DFT results

Crystal & Symmetry & System & Theory & Remark & Effective mass of electrons [m_e] & observed \\
\hline
ThIn$_4$C$_4$ & I4/m & - & DFT-r2SCAN & - & 0.29 & - \\
magnesium metasilicate & C2/m & biaxially strained by +1% in the (001) plane & DFT-PBEsol & - & 0.38 & - \\
Cd2V2O7 & C2/m & - & DFT-PBEsol & - & 1.45 & - \\
CaBi$_2$SnO$_6$ & R-3 & biaxially strained by -0.75% in the (0001) plane & DFT-PBE & - & 0.57 & - \\
LaBiAl2O6 & I-42m & at 1.5 GPa & SCAN & - & 0.30 & - \\
PSN & P4/mmm & with the lattice vectors of Ba$_2$ScNbO$_6$ & DFT-PBE & doubtful & 0.46 & - \\
Mg2HfSiO6 & R3 & - & DFT-PBE & - & 0.55 & - \\
RbKNb$_2$O$_6$ & P4/mmm & - & DFT (LDA) & - & 0.36 & - \\
ordered Ge$_{0.1}$Si$_{0.9}$ & R3m & biaxially strained by +1.5% in the (0001) plane & DFT-PBEsol & - & 0.27 & - \\
In$_2$GaAlO$_6$ & R3 & uniaxially strained by +2.4% along [1-100] & DFT-PBE & - & 0.21 & - \\
NaLiGa$_2$Se$_4$ & C222$_1$ & uniaxially strained by +0.5% along [010] & r²SCAN+D3(BJ)-ATM & - & 0.29 & - \\
BCT-zinc monoxide & - & - & DFT-r2SCAN & - & 0.20 & ZnO (wurtzite, P63mc): electron mass = 0.29 m_e (polaron mass, cyclotron resonance) \\
ordered Cd$_{0.25}$Zn$_{0.75}$S & P3m1 & +6.75% shear deformation between [0001] and [11-20] & DFT-PBE & - & 0.16 & - \\
CsSbP$_2$O$_8$ & P-3 & uniaxially strained by -0.8% along [0001] & DFT-r2SCAN & - & 1.05 & - \\
ScLuIn$_2$O$_6$ & I-42m & - & DFT-PBE & - & 0.37 & - \\
YScSi$_2$O$_7$ & C2 & - & DFT-PBEsol & - & 1.88 & - \\